Calculated properties

Within SOGGA, Mg2SnZnO4 in P2/m (at 16 GPa) is found to have a strong-absorption edge at α = 10 × 10⁴ cm⁻¹ of 1.240 eV, an optical reflectance for 589 nm light of 21.52 %, an index of refraction at 589 nm of 2.294, an extinction coefficient k at 589 nm of 0.918, an index of refraction at 193 nm of 2.025 and an extinction coefficient k at 193 nm of 1.091.